Calculated properties

Within r²SCAN+SOC, a neutral H interstitial in TiHf5C5N [P2/m] (24-atom cell) is found to have a density of states within about 0.4 eV of the Fermi level of 0.163 states/eV per atom.
Within GGA-PBEsol, tetragonal ordered Hf0.4Zr0.4Ti0.2N [I4mm, No. 107] is found to have a density of states within about 0.4 eV of the Fermi level of 0.357 states/eV per atom.
Within HISS, rhombohedral Ag8Cu (0001) [R-3, No. 148] (20.8 Å film) is found to have a work function of 4.23 eV.
Within r²SCAN, rhombohedral FeCo2Ni2 [R-3m, No. 166] is found to have a volume of 10.8 Å³/atom.
Neutral O_{i} in tetragonal Ti2Pt [I4/mmm, No. 139] (27-atom cell, from the pure elements) was studied in r²SCAN, where its defect formation energy equals -4.37 eV.
Neutral V_{H} (6-fold site) in tetragonal Cs3CdH5 [I4/mcm, No. 140] (36-atom cell) was studied in DFT-LDA, where its net spin moment of the cell equals 1 μB and its largest spin moment on one atom equals 0.193 μB.
Within r²SCAN, the (10-10) surface of GdPt2In [P63/mmc] (3.9 Å film) is found to have a net moment of 1.83 μB/atom.
The (100) surface of TiRhPtZn [I-4m2] (10.0 Å film) was studied in vdW-DF2 (remark: doubtful: it includes the strain energy of another functional's geometry), where its surface energy equals 1.50 J/m2.
Within r²SCAN, neutral Yb_{K} in trigonal CsK2YbP2O8 [P-3m1, No. 164] (28-atom cell, from the pure elements) (remark: doubtful: the result may have an error that comes from the set-up or the analysis) is found to have a defect formation energy of -4.67 eV.
orthorhombic AgCu5 (110) [Amm2, No. 38] (6.7 Å film) was studied in HSE, where its density of states within about 0.2 eV of the Fermi level equals 0.262 states/eV per atom.
rhombohedral Cr2GaN [R3m, No. 160] was studied in HSE, where its calculated band gap equals 0.00 eV.
Sr_{Ba} in hexagonal BaPtZn [P63/mmc, No. 194] (1 in 8) was studied in vdW-DF3-opt1, where its substitution energy equals -0.08 eV.